DFT results

We ran r2SCAN ΔSCF on r2SCAN+rVV10 geometries on a surface Hf atom (bonded to 5 O; 1.6 Å below the adsorbate-free surface's top heavy atom) beside the adsorbed product of the step O-H* + (O)2Hf(NEtMe)2* → (O)3Hf(NEtMe)* + HNEtMe (earlier: Hf(NEtMe)4 binds at O-H and loses NEtMe as HNEtMe, then the grafted group loses NEtMe as HNEtMe to another O-H) on surface-hydroxylated m-HfO2(-111) (2.3 OH_t and 2.3 OH_br per nm²) (coverage 0.76 per nm²) (remark: its lab check passed, but had no case like this; its calibration, in a metal, may not carry over; the product may have lower forms; less sure for a transition metal in a compound) and found that its core-level Hf 4f7/2 binding energy (from the vacuum level of the adsorbate-free surface, calibrated to one measured line) is 21.34 eV.
When the reaction N-H* + MoO2Cl2 → N-MoO2Cl* + HCl at a full inhibitor layer of methanesulfonic acid (bound by MeSO3H + NH2* → CH3SO3* + NH3; 3.4 per nm²) on amorphous Si3N4 with 4.3×10¹⁴ cm⁻² NH2 and 4.3×10¹⁴ cm⁻² NH (1.16 nm² cell, gas at 10 Pa) is calculated with transition-state theory on rev-vdW-DF2//r2SCAN+rVV10 (remark: not checked against measurements; its edge-sharing tetrahedra may be unusually reactive; one patch of a glass that a learned potential made; the slab has a lower form; with estimated vibrations), the Arrhenius activation energy of the reaction from the adsorbed state (400 °C) is 1.76 eV, the log10 of the rate constant of the reaction from the adsorbed state in s⁻¹ (400 °C) is 0.1, the log10 of the reverse rate constant in s⁻¹ (400 °C) is 5.7 and the log10 of the reaction probability per collision (400 °C) is -13.3.